Simulation summary

CN3Ti4 [Pmmm, No. 47] by MACE-MPA-0 (machine-learned potential) -> lowest optical phonon frequency at Γ (imaginary shown as negative) 137.7 1/cm
magnesium hafnate (MgHfO3) [P4mm, No. 99] by LDA+U (remark: doubtful) -> mh* (harmonic average over directions) 1.742 m₀